Calculated properties

crystal	symmetry	case	theory	remark	result
Zr2Cu3AuAl2	P3m1	-	r2SCAN meta-GGA	-	EFG V$_{zz}$ (Au) -4.17 ×10²¹ V/m²; asymmetry parameter η of the Au EFG tensor 0.00; Au NQCC (absolute value) 55.2 MHz; maximum gold nuclear quadrupole resonance (NQR) frequency 27.6 MHz
Ni$_2$Pt$_2$Zn$_3$	C2/m, no. 12	-	r2SCAN meta-GGA	-	EFG V$_{zz}$ (Pt) 12.1 ×10²¹ V/m²; asymmetry parameter η of the Pt EFG tensor 0.23
TlBaFe$_2$Br$_8$	P1, no. 1	-	r²SCAN+U+rVV10	-	effective electron mass in the b direction 9.8 m0
Ti$_3$VIr$_2$	P$\bar{3}$m1, no. 164	193Ir Mössbauer spectroscopy	r2SCAN meta-GGA	-	ΔE$_Q$(Ir) 0.25 mm/s; EFG V$_{zz}$ (Ir) 1.63 ×10²¹ V/m²; asymmetry parameter η of the Ir EFG tensor 0.00
AgBrCl$_6$	P$\bar{1}$, no. 2	-	r²SCAN+rVV10 shifted to the HSE06 gap	-	n(589 nm) 2.48
Sr$_2$AuSn	P2$_1$/m, no. 11	-	r2SCAN meta-GGA	-	EFG V$_{zz}$ (Au) 36.5 ×10²¹ V/m²; asymmetry parameter η of the Au EFG tensor 0.76; Au NQCC (absolute value) 483 MHz; maximum gold nuclear quadrupole resonance (NQR) frequency 263 MHz
TiGeO$_4$	Cmmm, no. 65	point defect Sb$_{Ge}$	r²SCAN with HSE06 band edges	further charges may be stable	transition level ε(+/0) measured down from the CBM 0.13 eV
LaAuZn	Pnma	-	r2SCAN meta-GGA	-	Au NQCC (absolute value) 420 MHz; maximum gold nuclear quadrupole resonance (NQR) frequency 210 MHz
Mn$_3$Cu$_4$Ge$_2$	P$\bar{6}$2m, no. 189	-	r²SCAN with spin–orbit coupling	-	MCA energy 0.099 meV per magnetic atom
Cu$_2$GaAlS$_4$	I$\bar{4}$, no. 82	-	GW (G0W0 from r²SCAN)	-	theoretical electronic band gap 2.69 eV
gallium nitride (0001)/erbium bismuthide interface	-	-	r2SCAN meta-GGA	-	interfacial energy per unit area (γ$_{int}$) 0.43 J/m²
Sr6PdAu2	Pnnm	-	r2SCAN meta-GGA	-	Au NQCC (absolute value) 62.8 MHz; maximum gold nuclear quadrupole resonance (NQR) frequency 32.2 MHz
LaIrGa	Pnma, no. 62	-	r2SCAN meta-GGA	-	EFG V$_{zz}$ (Ir) 31.1 ×10²¹ V/m²; asymmetry parameter η of the Ir EFG tensor 0.25
HgHI	C2	-	r²SCAN+rVV10	-	EFG V$_{zz}$ (Hg) -31.8 ×10²¹ V/m²; asymmetry parameter η of the Hg EFG tensor 0.45; Hg NQCC (absolute value) 298 MHz; maximum mercury nuclear quadrupole resonance (NQR) frequency 154 MHz
Pd$_5$Au$_2$Bi	I4/mmm, no. 139	-	r2SCAN meta-GGA	-	EFG V$_{zz}$ (Au) 2.42 ×10²¹ V/m²; asymmetry parameter η of the Au EFG tensor 0.00; Au NQCC (absolute value) 32.0 MHz; maximum gold nuclear quadrupole resonance (NQR) frequency 16.0 MHz
CuP$_2$S$_6$	C2/c, no. 15	-	r2SCAN meta-GGA	-	elastic constant C$_{15}$ 1.2 GPa